gas-phase reaction GaH2Et → GaH3 + C2H4
functional: CCSD(T)//PBE0-D3(BJ)
remark: not checked against measurements
enthalpy of reaction at 298 K: 109.9 kJ mol⁻¹

amorphous oxide with a metal composition of In:Ga:Zn = 2:1:1, In atom (neighbours O at 2.10, 2.11, 2.12, 2.18 and 2.19 Å; nearest metal In at 3.07 Å; 4.87 Å from the defect) at an O vacancy (charge +1; the missing O was bonded to 2 In and 2 Zn; nearest metals In at 2.1 Å, Zn at 2.2 Å, In at 2.3 Å, Zn at 2.5 Å and Zn at 3.5 Å)
functional: HSE06 on r²SCAN geometries
remark: not checked against measurements; a learned potential made the glass; it may ionize in a larger cell; this method's Ga and In couplings were 30 to 70% too small in two measured radicals; the isotropic part lacks core polarization; this form is never the stable one in HSE06
isotropic hyperfine interaction with the indium-115 nucleus: 66.9 MHz
weakest principal hyperfine coupling to the indium-115 nucleus: 65.3 MHz
¹¹⁵In hyperfine interaction along the principal axis of second-strongest coupling: 65.5 MHz
A_max(¹¹⁵In) (hyperfine principal value of largest magnitude): 70.0 MHz

H:Si0.5Ge0.5(100)-(2×1) with both atoms of every dimer singly H-terminated, Cl atom (bonded to Si of the surface) of reacted Cl2 (split into Cl (on Ge) and Cl (on Si)), adsorbed at a surface density of 0.82 × 10¹⁴ per cm²
functional: r²SCAN+rVV10
remark: one random arrangement of the alloy; other products may be lower
Cl(adsorbate)-Si(surface) bond distance: 2.08 Å
vertical offset Δz from the highest non-H atom of the pre-adsorption surface: 1.5 Å

wurtzite AlN(0001) slab between two NiSi2(110) contacts held at equal potential, CaF₂-structure NiSi2 strained onto a film of 8 cation planes, atomically abrupt contacts, single-domain state
functional: HSE06 band edges on the r²SCAN+rVV10 line-up
remark: this method missed its lab check; an electrode reconstructed
n-type Schottky barrier with polarisation pointing away from the interface: 1.94 eV
electron barrier height for polarization directed toward the interface: 2.63 eV
depth of the valence-band maximum below the electrode Fermi level (P away from the interface): 3.74 eV
hole Schottky barrier height with polarization pointing toward the interface: 3.06 eV

clean c-TaN(100) substrate, distorted, after N2 adsorption, 0.65 intact molecules per nm²
functional: rev-vdW-DF2
remark: the thin slab distorts; the surface is metastable, as it has a lower form
shortest interfacial N-Ta bond, adsorbate N to substrate Ta: 2.03 Å

chlorine transfer from TiNCl* to the N/Ti-terminated TiN(100) surface to give TiN* and Cl*
functional: harmonic transition-state theory on r²SCAN+rVV10//rev-vdW-DF2
remark: the same calculation in rev-vdW-DF2 missed its lab check on barriers
log10 of the rate constant of the forward reaction in s⁻¹ at 200 °C: -2.2
log10 of the rate constant of the forward reaction in s⁻¹ at 300 °C: 0.3
log10 of the rate constant of the forward reaction in s⁻¹ at 400 °C: 2.1
log10 of the backward rate constant in site⁻¹ s⁻¹ at 300 °C and unit coverages: 11.0

hydroxyl-covered α-Al2O3(0001) surface bearing 15.3 bridging OH groups nm⁻², reaction O-H* + AlCl3 → O-AlCl2* + HCl (first ligand exchange), surface cell area 1.37 nm²
functional: r²SCAN+rVV10
transition-state interatomic distance of the H–Cl bond made in the reaction: 1.40 Å
transition-state interatomic distance of the Al–O bond made in the reaction: 1.83 Å
R(O-H) in the transition-state geometry, bond broken: 1.50 Å
R(Al-Cl) in the transition-state geometry, bond broken: 3.04 Å
lower limit of the transition-state imaginary frequency: 121 cm-1

orthorhombic YRuSi (Pnma), relaxed using the r2SCAN functional, b the shortest axis and c the longest
functional: LAK + Boltzmann transport with a constant relaxation time
remark: the same calculation in r2SCAN missed its lab check on Hall coefficients for a constant mean free path; so anisotropic that a polycrystal's value can lie far from the mean
low-field Hall coefficient R_0 for H ∥ a at T = 295 K: 0.717 ×10⁻¹⁰ m³/C
normal Hall coefficient at 295 K (low field along b, negative for n-type conduction): 8.88 ×10⁻¹⁰ m³/C
ordinary Hall resistivity per unit field ρ_H/B at 295 K for weak B along c (negative for electron-like conduction): 3.59 ×10⁻¹⁰ m³/C
ordinary ⟨R_H⟩ (295 K, B → 0, orientation average): 4.39 ×10⁻¹⁰ m³/C

Ru(0001)-(2×2) with 0.25 ML of O in hcp sites, O atom (bonded to C, and to Ru of the surface) of intact adsorbed COS, adsorbed at a surface density of 0.99 × 10¹⁴ per cm²
functional: PBEsol ΔSCF on r²SCAN+rVV10 geometries
remark: not checked against measurements; partly dissociated, with a bond stretched by over 18%; at best metastable, as a reacted form is lower
O 1s CLS vs. C-bonded O in gas-phase COS (WF of the adsorbate-free surface added): -4.42 eV

ZrO2 in the monoclinic P21/c phase with cation-site fractions of 6.25% Al and 3.12% Ce and a compensating O-site vacancy fraction of 1.56%, σ = 0, single SQS configuration, Zr29Al2CeO63
functional: r²SCAN
remark: not checked against measurements
one third of the trace of the optical dielectric tensor: 4.83

non-crystalline SiO2 with 4.1 surface OH groups per square nanometer, reaction [C4H7O2]* + Mo(CO)6 → [C4H7O2]Mo(CO)5* + CO at a full inhibitor layer of butanoic acid (bound by nPrCOOH + OH* → C4H7O2* + H2O; 3.4 per nm²), less one molecule per cell,, A = 1.45 nm², P = 10 Pa
functional: transition-state theory on rev-vdW-DF2//r²SCAN+rVV10
remark: not checked against measurements; a higher saddle may lie on the way; an unconfirmed saddle; one patch of a glass that a learned potential made; the slab has a lower form; with estimated vibrations
log₁₀ of the net reaction rate per surface site (s⁻¹) at 150 °C, side reactions ignored: -8.1
log₁₀ of the net reaction rate per surface site (s⁻¹) at 250 °C, side reactions ignored: -6.5
log₁₀ of the net reaction rate per surface site (s⁻¹) at 350 °C, side reactions ignored: -5.3

4H-SiC(0001) with all other sites capped by H, reaction GeH4(g) → GeH3* + H* (dissociative adsorption) at two neighbouring top atoms (bare Si and bare Si), surface cell area 0.98 nm²
functional: r²SCAN+rVV10
remark: its electronic state is in doubt; other bonds change too
zero-point correction to ΔE_rxn, from the separated reactants to the product: 0.04 eV

amorphous InGaZnO4 with a low mass density of 4.75 g cm⁻³, O atom (of those within 4 Å) whose 1s level changes most at an O vacancy holding one H (charge +1)
functional: HSE06 ΔSCF on r²SCAN geometries
remark: not checked against measurements; a learned potential made the glass; without the cell's charged background, about 0.2 eV higher per unit of positive charge; some sites include a lasting rearrangement of the glass
O 1s XPS binding-energy shift from the element's average in the defect-free film (mean over the 4 sites with a bonding environment of 1 In, 1 Ga and 1 Zn): 0.05 eV
relative O 1s binding energy (O mean in the defect-free film set to zero), mean across the 3 sites with 1 In + 3 Zn coordination: 0.11 eV

amorphous TiO2 with 4.1 OH per nm², carrying the product of O-H* + Ru(tmm)(CO)3 → O-Ru(CO)3(tmm·H)*, reaction Ru(CO)3(tmm·H)* + H2 → Ru(CO)2(tmm·H)(H2)* + CO, 1.46 nm² cell
functional: ωB97M-V//r²SCAN+rVV10
remark: not checked against measurements; one patch of a glass that a learned potential made
energy of the adsorbed products relative to the separated reactants: 0.59 eV
overall reaction energy, separated reactants to separated products: 0.78 eV
product desorption energy: 0.20 eV

SiO adsorbed on Si-terminated PtSi(011) (axes b < a < c)
functional: rev-vdW-DF2
adsorption-induced change in zero-point energy: 0.05 eV
Bader charge on the adsorbate (net): -0.41 e
work function shift on adsorption at 1 adsorbate per 1.58 nm²: 0.01 eV
highest harmonic vibrational frequency of the adsorbate: 658 cm-1

zinc-blende InP (F-43m)
functional: GGA-PBEsol
lattice parameter along the a axis: 5.932 Å
experiment: a = 5.869 Å (cubic)

gas-phase dissociative ionization e⁻ + Mo(O)Me → MoMe⁺ + O + 2 e⁻
functional: ωB97M-V//ωB97X-D3(BJ)
remark: not checked against measurements; unsure, as CCSD(T) disagrees
thermochemical onset at 0 K: 13.13 eV

wz-AlN:Ga,Y with 8.33% Ga and 8.33% Y as percentages of all cation sites, σ = 0, single SQS configuration, Al40Ga4Y4N48
functional: LDA
remark: not checked against measurements
unit-cell edge length a: 3.150 Å
c lattice parameter: 5.017 Å

periclase (MgO), point defect H_i, charge 0, spin 1/2, about Td symmetry, nucleus: Mg with 6 O at 2.06 to 2.11 Å, 3.51 Å from the atom with the most spin, mean of 12 alike
functional: PBEsol on HSE06 geometries
remark: this charge is never the stable one
²⁵Mg NQCC: -2.14 MHz
net spin within the atom's Voronoi cell: 0.003 electrons

unimolecular decomposition ScH2(OH)⁻ → H + ScH(OH)⁻ in vacuum
functional: ωB97M-V//ωB97X-D3(BJ)
remark: not checked against measurements
energy of dissociation at 0 K: 3.01 eV

the gas-phase dissociation SnMe(OMe)3⁻ → SnMe(OMe)2 + OCH3⁻
functional: ωB97M-V//ωB97X-D3(BJ)
remark: not checked against measurements
energy of dissociation at 0 K: 2.38 eV

wurtzite BeO (P6_3mc), point defect Co_Be
functional: r²SCAN with HSE06 band edges
remark: the carriers may be the host's own; a charge may not be stable; this method missed its lab check
highest stable charge state: 2 e

gas-phase reaction GaHMe2 → GaHMe + Me
functional: PBE0-D3(BJ)
remark: not checked against measurements
bond dissociation enthalpy at 298 K: 307.8 kJ mol⁻¹
molar reaction entropy Δ_rS_m at 298 K and 1 bar: 154 J/(mol K)

gaseous CoF, name: cobalt monofluoride
functional: PBE0-D3(BJ)//ωB97X-D3(BJ)
remark: not checked against measurements
anion VDE: 1.59 eV

TaAs (I41md), free-standing 0.67 nm thick (112) film, 6 atomic layers, unlike faces with the top one Ta-terminated
functional: r²SCAN
remark: magnetic here, unlike the bulk, perhaps spuriously
signed vertical separation of layers 1 and 2 from the top after relaxation (negative: layers swapped): -0.167 Å
geometry-optimised interlayer separation (layers 2 and 3 from the top): 2.111 Å
geometry-optimised interlayer separation (layers 3 and 4 from the top): 0.511 Å

amorphous In-Ga-Zn oxide (In:Ga:Zn = 3:1:1), O atom (bonded to 1 In and 3 Zn; 3.18 Å from the defect) at an O vacancy (charge 0; the missing O was bonded to 3 In; nearest metals In at 1.7 Å, In at 2.0 Å, In at 2.6 Å, Zn at 3.3 Å and In at 3.6 Å)
functional: r²SCAN
remark: not checked against measurements; a learned potential made the glass; with the core hole its sign may differ
O 1s XPS binding energy shift (initial-state approximation) referenced to the mean of all O sites in the defect-free film: -0.19 eV
ΔE_B(O 1s, initial state) with respect to the same site in the defect-free cell: -0.14 eV

gas-phase dissociative ionization e⁻ + Sn(tBu)(NMe2) → Sn(NMe2)⁺ + tBu + 2 e⁻
functional: PBE0-D3(BJ)//ωB97X-D3(BJ)
remark: not checked against measurements
thermochemical onset at 0 K: 8.11 eV

amorphous In-Ga-Zn oxide (In:Ga:Zn = 4:2:3), In atom (bonded to 6 O; 3.73 Å from the defect) at an O vacancy holding two H (charge +2; as one H on metal and a hydroxyl; the missing O was bonded to 2 In and 2 Ga; nearest metals Ga at 1.8 Å, Ga at 2.2 Å, In at 2.4 Å, In at 2.5 Å and Zn at 3.5 Å)
functional: LAK on r²SCAN geometries
remark: such values missed their lab check, which had only other elements; a learned potential made the glass
¹¹⁵In quadrupole coupling C_Q (eQV_zz/h): -110 MHz

polar orthorhombic (Pca21) ZrO2 with Sn on 12.5% of the cation sites, σ = 0, single SQS configuration, Zr28Sn4O64
functional: r²SCAN+rVV10
CN_eff(Sn): 6.3
mean bond length at Sn sites: 2.106 Å
CN_eff(Zr): 6.7
mean bond length at Zr sites: 2.144 Å
CN_eff(O): 3.4
mean bond length at O sites: 2.139 Å

amorphous In-Zn oxide (In:Zn = 1:2), O atom (bonded to 2 In and 2 Zn; 3.83 Å from the defect) at an O vacancy (charge +2; the missing O was bonded to 2 In and 2 Zn; nearest metals In at 2.2 Å, Zn at 2.3 Å, Zn at 2.4 Å, In at 2.6 Å and Zn at 3.4 Å)
functional: LAK on r²SCAN geometries
remark: such values missed their lab check; a learned potential made the glass; includes a lasting rearrangement of the glass; the sign means little, as η is near 1
¹⁷O quadrupolar coupling constant C_Q: -3.89 MHz

the aqueous cleavage of the Si-N bond of Si(NH2)3-NH2 (a cluster model of silicon nitride) by water (helped by HF), 3 further explicit waters, etchant at 1 mol/L, associative path
functional: r²SCAN-D4/SMD//B3LYP-D4
remark: this method missed its lab check; the change with temperature is unreliable; ωB97M-V's Si-N barriers are far below those from measured etch rates
log10 of the reaction rate per bond in 1/s from the Eyring equation at 80 °C with 1 M etchant: 3.5

single gas-phase pair of neutral Ne and Kr atoms, lowest-energy state found, with respect to the isolated atoms
functional: scalar-relativistic LDA
remark: the same calculation in r2SCAN missed its lab check on noble gases' repulsion below 80 eV
pair potential V(r) at r = 0.45 Å: 1003.9 eV
pair potential V(r) at r = 0.5 Å: 750.7 eV
pair potential V(r) at r = 0.6 Å: 441.4 eV
pair potential V(r) at r = 0.7 Å: 261.4 eV
pair potential V(r) at r = 0.8 Å: 156.5 eV
pair potential V(r) at r = 0.9 Å: 96.98 eV